Within ωB97M-V//ωB97X-D3(BJ), the gas-phase dissociative electron attachment e⁻ + GaMe2(OH2) → GaMe(OH2)⁻ (as loosely held pieces) + CH3 (remark: not checked against measurements) is found to have a thermochemical threshold energy at 0 K of 1.48 eV. Within scalar-relativistic r2SCAN, an isolated P⁰–Sn⁰ atom pair (lowest state identified, spin-unrestricted SCF) is found to have an expectation value of S² (0.6 Å apart) of 0.75, an expectation value of S² (0.7 Å apart) of 0.75, an expectation value of S² (0.8 Å apart) of 0.75, an expectation value of S² (0.9 Å apart) of 0.75, an expectation value of S² (1 Å apart) of 0.76 and an expectation value of S² (1.1 Å apart) of 0.76. An S atom (in SH; bonded to H, and to 2 Zn of the surface) of reacted H2S (split into SH (on Zn) and H (on O)) on bare a-InGaZnO4 (adsorbed at a surface density of 0.86 × 10¹⁴ per cm²) was studied in PBEsol ΔSCF on r2SCAN+rVV10 geometries (remark: not checked against measurements; one small patch, and a learned potential made the glass; other products may be lower), where its core-level S 2p3/2 binding-energy shift (relative to S bonded to 2 H in gaseous H2S) equals -1.56 eV. Within GGA-PBEsol, anti-site disordering in Ti3Al (space group P63/mmc) (degree of long-range order η = 0.00, 1 for perfect order, 0 for a random alloy) is found to have a density of 4.33 g/cm³ and a volume change from the perfect crystal with as many sites (uncertain by 0.5 points or more) of 1.2 %. Within r2SCAN+rVV10, the reaction LaH2* + F* + H2(g) → LaH3* + HF(g) at a top La atom (originally bonded to 9 F) on (0001) surface of LaF3 (periodic surface cell, 1.33 nm² in area) (remark: not checked against measurements) is found to have a reaction energy of the ligand's uptake of 2.42 eV. the gas-phase dissociation SiH2(NMe3) → SiH2 + NMe3 was studied in B2GP-PLYP-D3(BJ)//ωB97X-D3(BJ) (remark: not checked against measurements), where its bond dissociation energy at 0 K equals 1.41 eV. hydrogen interstitial defect in a-Ga-Zn-O, Ga/Zn = 2/1 was studied in HISS (remark: a learned potential made the glass; not checked against measurements), where its standard deviation over samples of the transition level (+1/-1, between each charge's most stable site, counting only the hydride at -1) equals 0.21 eV and its standard deviation over samples of the transition level (+1/-1, between each charge's most stable site) equals 0.19 eV. Within r2SCAN+rVV10, (001)-oriented polar orthorhombic Hf0.5Zr0.5O2 (space group Pca2_1) between short-circuited (110)-oriented tungsten electrodes (8 cation planes thick, ordered alloy, bcc W strained to fit the film, abrupt single-domain model, polarization counted from cubic fluorite, with 1 O added for each outermost cation at its top interface, polarized toward the top interface, planes counted from the interface that the polarization points away from) (remark: not checked against measurements) is found to have a density of states at the Fermi level in cation plane 1 of 0.10 per eV per cation, a density of states at the Fermi level in cation plane 2 of 0.0060 per eV per cation, a density of states at the Fermi level in cation plane 3 of 0.00033 per eV per cation, a density of states at the Fermi level in cation plane 4 of 2.9e-05 per eV per cation, a density of states at the Fermi level in cation plane 5 of 2e-05 per eV per cation and a density of states at the Fermi level in cation plane 6 of 0.00021 per eV per cation.